DFT results

DFT (r2SCAN) run on tetragonal Cu5In2Mn [#123] finished: average volume per atom = 14.3 Å³/atom
r2SCAN+rVV10 run on C7H5F2NO2 [P212121] finished: average volume per atom = 9.7 Å³/atom
DFT (r2SCAN) run on rhombohedral Ba6O18Sc2W3 [#166] finished: average volume per atom = 14.1 Å³/atom
r2SCAN+U run on trigonal Ba3MnO9Pu2 [#150] finished: average volume per atom = 15.5 Å³/atom
r2SCAN+rVV10 run on tetragonal Br5Cs2ISn [#107] finished: average volume per atom = 36.5 Å³/atom
DFT (r2SCAN) run on tetragonal CuLa2Pt3Sb4 [#115] finished: average volume per atom = 22.8 Å³/atom
r2SCAN+U run on orthorhombic F6PuRbZn [#74] finished: average volume per atom = 16.3 Å³/atom
r2SCAN+rVV10 run on monoclinic Na2O2·8H2O [#15] finished: average volume per atom = 7.8 Å³/atom
DFT (r2SCAN) run on hexagonal Al3In2RhY3 [#189] finished: average volume per atom = 21.8 Å³/atom
DFT (r2SCAN) run on orthorhombic CrGeNO [#26] finished: average volume per atom = 13.6 Å³/atom
DFT (r2SCAN) run on orthorhombic Mg6Pt5Rh [#65] finished: average volume per atom = 15.3 Å³/atom
DFT (r2SCAN) run on orthorhombic Ni6PdPt5 [#71] finished: average volume per atom = 13.1 Å³/atom
DFT (r2SCAN) run on tetragonal AlHfTi2 [#123] finished: average volume per atom = 17.9 Å³/atom
r2SCAN+rVV10 run on triclinic C9H14Cl4 [#2] finished: average volume per atom = 10.0 Å³/atom
DFT (r2SCAN) run on Ti5Cu2Ga5 [C2/m] finished: average volume per atom = 15.2 Å³/atom
DFT (r2SCAN) run on tetragonal Au3Ga4La2Pt [#115] finished: average volume per atom = 20.5 Å³/atom
DFT (r2SCAN) run on TaNiIrPt [I-4m2] finished: average volume per atom = 14.3 Å³/atom
DFT (r2SCAN) run on cubic MgNiZnZr [#216] finished: average volume per atom = 16.0 Å³/atom
DFT (r2SCAN) run on tetragonal CuGa4Pd [#140] finished: average volume per atom = 15.8 Å³/atom
DFT (r2SCAN) run on tetragonal SbScSe [#129] finished: average volume per atom = 24.4 Å³/atom
DFT (r2SCAN) run on LaCuSn3 [Cmmm] finished: average volume per atom = 25.4 Å³/atom
DFT (r2SCAN) run on tetragonal BaCoFeP2 [#119] finished: average volume per atom = 18.4 Å³/atom
r2SCAN+rVV10 run on Ba3YTe4 [Cmmm] finished: average volume per atom = 38.6 Å³/atom
DFT (r2SCAN) run on orthorhombic Ca2IrRhSn4 [#38] finished: average volume per atom = 22.2 Å³/atom